Simulation summary

PBEsol predicts that C5H4N2Se2 (P2_1/m) has a computed E_gap of 0.00 eV.
HSE06 gives Nb8Ni3Pt (C2/m) a computed E_gap of 0.00 eV.
r2SCAN+D3(BJ) predicts that ScInTe3 (Cmc2_1) has a computed E_gap of 0.76 eV.
HSE06 gives Cs2AuSb (Cmcm) a computed E_gap of 1.72 eV.
AM05 predicts that La5As4Bi (I4/mmm) (uniaxial [110] strain of -2%) has a computed E_gap of 0.00 eV.
LDA predicts that Cu3IrIn8 (Pm-3m) has a computed E_gap of 0.00 eV.
LDA predicts that V2Pd3 (I4/mmm) has a computed E_gap of 0.00 eV.
HSE06 predicts that Ta2W6NbCo (Amm2) has a computed E_gap of 0.00 eV.
r2SCAN gives AuPd2CuSn2 (P3m1) a computed E_gap of 0.00 eV.
LDA gives C6Al2Cl10N2S4 (P-1) a computed E_gap of 0.84 eV.
HSE06 gives Sr2Cu2ZrSe5 (C2/m) (-1.5% uniaxial strain along [010]) a computed E_gap of 0.60 eV.
HSE06 gives MnFeCo3Ni2Pd (C2/m) a computed E_gap of 0.00 eV.
HSE06 gives Ti2Ru7 (Fmmm) (uniaxial [001] strain of +1.5%) a computed E_gap of 0.00 eV.
HSE06 predicts that Mg2SnSiAs4 (I-4) ((100) plane strained biaxially by +2%) has a computed E_gap of 1.72 eV.
HSE06 predicts that Pb3GeS3Se (R3m) has a computed E_gap of 0.79 eV.
Measurements on unstrained Li3N (P6/mmm) find a band gap of 2.2 eV (300 K). LDA gives beta-Li3N (sheared by +1.5% between the [11-20] and [1-100] axes) a computed E_gap of 1.14 eV.